Calculated properties

formula; space group; functional; result
CaY2O2; I4/mmm; r²SCAN+rVV10; "minimum plasma frequency over polarization directions 0.85 eV; middle principal plasma frequency normalised by the highest 1; total solar absorptance of a smooth, flat surface 48 %; visible light transmittance of a film 10 nm thick 75 %; plasmonic quality factor −ε1/ε2 at 633 nm 0.34; power reflection coefficient at 633 nm 51 %"
Y5CSe4; I4/m; r²SCAN; "minimum plasma frequency over polarization directions 4.20 eV; middle principal plasma frequency normalised by the highest 0.84; total solar absorptance of a smooth, flat surface 55 %; plasmonic quality factor −ε1/ε2 at 1550 nm 2.61; power reflection coefficient at 1550 nm 87 %; difference in %R between polarizations (λ = 1550 nm) 9 points"